DFT results

At the MACE-MPA-0 (machine-learned potential) level, VAu [P4/nmm, no. 129] (P = 16 GPa) (remark: doubtful: it relaxed to a cell whose proportions differ from the given one's by over 8%; without LO-TO splitting) shows a highest zone-center phonon frequency of 217 cm-1.